Simulation summary

Task: estimate the HSE06 on r2SCAN+rVV10 geometries result for a free-standing (100) slab of tetragonal (P42/nmc) ZrO₂ with 5 cation layers (pristine surface, indexed using lattice parameters 3.6, 3.6 and 5.2 Å) (remark: not checked against measurements).
Answer: E_surf (mean of both faces) 1.52 J m-2, energy with respect to the bulk monoclinic (P21/c) phase 807.3 meV per cation, energy of the parent bulk crystal relative to the bulk monoclinic (P21/c) phase 95.3 meV per cation and magnitude of the vacuum-level step across the film 0.00 eV